First-principles data

Within r2SCAN, Co$_{2}$NiSi$_{2}$ (#51) is found to have an E$_{form}$ of -0.4 eV per atom.